Simulation summary

[HSEsol] V-Cr-Mn compound V4Cr2Mn3 [P-3m1], (0001) surface plane, 14.9 Å film: work function φ = 4.24 eV
[SOGGA] Nb-Ni compound Nb4Ni [Fmmm], (010) surface plane, 6.4 Å film: work function φ = 4.40 eV